SevenNet-0 (machine-learned potential) gives monoclinic Zn6Te5Se (C2/m, No. 12) a compression modulus of 54 GPa.
PET-OMat-S (machine-learned potential) gives cubic ordered Ta0.5Nb0.5W0.5Mo0.5 (P-43m, No. 215) a compression modulus of 225 GPa.